Simulation summary

Compound; Symmetry; Method; Shear modulus [GPa]; Young's modulus [GPa]
LiBO2; P21/c; r2SCAN; 37; 92